compound  symmetry  theory  remark  elastic Debye temperature [K]
Zn2GaPN4  #82  r2SCAN  -  666.5
VNiGa  #107  PBEsol  -  456.2
MgAlInSnO6  #146  MACE-MPA-0 (machine-learned potential)  -  564.2
Hf6CN  #149  SevenNet-l3i5 (machine-learned potential)  -  233.4
Ba3Sr3ZrO8  #12  r2SCAN  -  376.2
SrCaAuP  #8  HSE06  -  166.7
AgCuAl2Se4  #38  PBEsol  -  243.1
FeSN  #31  MACE-MPA-0 (machine-learned potential)  -  566.6
SrPdGa4  Cmcm  r2SCAN  -  279.6
TaVN  P3m1  PBEsol  -  506.8
KRhSeS  #12  HSE06  -  322.1
MgGa2Te4  I-42m  PBEsol  -  178.4
Ni3Cu2Ga  #65  PBEsol  -  409.9
SrY4Pt4  #12  PET-OMAD-S (machine-learned potential)  -  190.0
PdAu2Zn6  C2/m  PBEsol  -  264.2
Ba4PBiO  I4mm  PBEsol  -  180.8
Cr2MnZnF8  #12  PBEsol  not the ground state  361.7
W5MoNi2  #115  HSE06  -  393.2
Zr3GaO  #63  PBEsol  -  426.2
HfTi3Zr4O4  #156  r2SCAN  -  515.8
Sr5Ca2  #12  PBEsol  -  144.2
NaTeAsO5  #2  MACE-MPA-0 (machine-learned potential)  -  296.6
Ag5Au3  #25  EAM (force field)  -  197.8
MgZnSiGeP4  #82  r2SCAN  -  452.9